Simulation summary

r²SCAN+SOC predicts that the (11-20) surface of SrLaCu2As2 (P-3m1) (8.3 Å film) (remark: doubtful: it includes the strain energy of another functional's geometry) has a surface energy γ of 1.11 J/m^2.

PET-MAD-S 1.6 (machine-learned potential) predicts that Mo6Ta (R-3m, rhombohedral) has an incompressibility of 175 GPa.